DFT results

crystal & system & functional & remark & equilibrium charge state at any Fermi energy within the band gap of bixbyite-phase In$_{2}$O$_{3}$ [e] \\
\hline
near-interfacial Sn-on-In defect (H added) in Al$_{2}$O$_{3}$ (amorphous) on In$_{2}$O$_{3}$(001) (bixbyite) & 0.9 Å into the bixbyite In2O3 from interface 1 & r2SCAN meta-GGA & one site in one model; shallow levels aren't counted & 2 \\